Simulation summary

* monoclinic gallium(III) oxide, complex of substitutional zirconium on the gallium site and substitutional beryllium on the gallium site (Zr_Ga–Be_Ga), charge +1, spin 1/2, on the Ga site with 4 O at a mean 1.84 Å and the Ga site with 6 O at a mean 2.00 Å, about C1 symmetry, nucleus: Be with 4 O at 1.60 to 1.87 Å, part of the defect, 1.87 Å from the atom with the most spin: r²SCAN on HSE06 geometries ⁹Be Fermi contact parameter 3.28 MHz, axial component b of the beryllium-9 hyperfine tensor (A∥ = A_iso + 2b) -1.04 MHz, beryllium-9 nuclear quadrupole coupling constant (NQCC) 0.90 MHz, spin density integrated over the atom's Voronoi cell -0.009 electrons
* C [Fd-3m], Be on C's site next to a vacancy of C, charge -2, spin 1, about C3v symmetry, nucleus: Be with 3 C at 1.73 Å, part of the defect, 2.32 Å from the atom with the most spin: DD-PBE0 on HSE06 geometries ⁹Be Fermi contact parameter 5.49 MHz, axial component b of the beryllium-9 hyperfine tensor (A∥ = A_iso + 2b) -0.23 MHz, beryllium-9 nuclear quadrupole coupling constant (NQCC) 1.17 MHz, spin density integrated over the atom's Voronoi cell -0.012 electrons